Simulation summary

orthorhombic RuTe₂ | r2SCANh, of the electrons alone, at long wavelengths | linear birefringence: 0.409 | refr. index: 3.921
ordered In₀.₂₅Al₀.₇₅N (Cm) | r2SCANh, of the electrons alone, at long wavelengths | linear birefringence: 0.062 | refr. index: 2.152
lithium nickel aluminum oxide (Li₂Ni₃AlO₆) (C2) | HSE06, on the structure from r2SCAN+U, of the electrons alone, at long wavelengths | linear birefringence: 0.182 | refr. index: 2.175
calcium-ferrite-type CaGa₂O₄ | r2SCAN, of the electrons alone, at long wavelengths | linear birefringence: 0.035 | refr. index: 1.989; vs measured: CaGa2O4 (phase not stated): refractive index = 1.751 (at 589 nm, least principal value)
Ge₂KN₃ (Cmc2₁) | r2SCAN, of the electrons alone, at long wavelengths | linear birefringence: 0.112 | refr. index: 2.210
LaSbS3 (Pnma) | r2SCAN, of the electrons alone, at long wavelengths | linear birefringence: 0.462 | refr. index: 2.928
Ag₂AsKO₄ (I4̄2m) | HSEsol, of the electrons alone, at long wavelengths | linear birefringence: 0.049 | refr. index: 1.854
titanium vanadium oxide (TiV₂O₇) (Pa3̄) | r2SCAN, of the electrons alone, at long wavelengths | linear birefringence: 0.000 | refr. index: 2.204